3C-SiC [F-43m, #216], vanadium substituting for silicon, 3C polytype, charge 0, spin 1/2, about D2d symmetry, nucleus: C with 4 Si at 1.88 to 1.89 Å, 4.75 Å from the atom with the most spin, mean of 4 alike by DD-PBE0 on HSE06 geometries → carbon-13 contact hyperfine coupling -0.78 MHz, dipolar part of the ¹³C hyperfine interaction, (A∥ − A_iso)/2 -0.07 MHz, spin density integrated over the atom's Voronoi cell -0.002 electrons